DFT results

Compound	Symmetry	Functional	Calculated Eg (direct) [eV]
Al3Ga3In2N8	Pm, No. 6	PBE0@PBE	3.323
PtHfS4	P2/m, No. 10	HSE	1.862